DFT results

PdO2F (C2221) by DFT-PBEsol -> lowest optical-branch frequency at the BZ center (negative for an imaginary mode) 117.2 1/cm
YAgCuIn (F$\bar{4}$3m) by DFT-PBEsol -> lowest optical-branch frequency at the BZ center (negative for an imaginary mode) 96.31 1/cm, electron-phonon coupling constant λ 0.381, electron MFP at 300 K 8.217 nm
In$_2$BAlSb$_4$ (Pm) by DFT-PBEsol -> lowest optical-branch frequency at the BZ center (negative for an imaginary mode) 17.90 1/cm
Cu$_3$VSe$_3$Te (R3m), with the lattice vectors of Cu$_3$VS$_3$Te by DFT-r2SCAN -> lowest optical-branch frequency at the BZ center (negative for an imaginary mode) 68.06 1/cm
Cs$_2$TlIrCl$_6$ (Fm$\bar{3}$m) by vdW-DF3-opt2 -> lowest optical-branch frequency at the BZ center (negative for an imaginary mode) 25.39 1/cm
AgCuBr6 (P312) by DFT-r2SCAN -> lowest optical-branch frequency at the BZ center (negative for an imaginary mode) 47.40 1/cm
TiAs$_2$S$_6$ (R3), +1.5% isotropic strain within the (0001) plane by PET-OMAD-S+D3(BJ) (machine-learned potential) -> lowest optical-branch frequency at the BZ center (negative for an imaginary mode) 72.14 1/cm
Zr2InN (P63/mmc), -0.75% uniaxial strain along [0001] by DFT-HSE06 -> lowest optical-branch frequency at the BZ center (negative for an imaginary mode) 67.89 1/cm
TaAl$_2$Cu (P4/mmm) by SevenNet-l3i5 (machine-learned potential) -> lowest optical-branch frequency at the BZ center (negative for an imaginary mode) 81.75 1/cm
ordered In$_{0.6}$Al$_{0.4}$As$_{0.2}$Sb$_{0.8}$ (R3m), -0.5% isotropic strain within the (0001) plane by DFT-r2SCAN -> lowest optical-branch frequency at the BZ center (negative for an imaginary mode) 28.93 1/cm
Zn$_3$Se$_2$Te (P3m1) by optPBE-vdW -> lowest optical-branch frequency at the BZ center (negative for an imaginary mode) 35.41 1/cm
Ba$_3$InO (Pm$\bar{3}$m) by DFT-PBEsol -> lowest optical-branch frequency at the BZ center (negative for an imaginary mode) 36.94 1/cm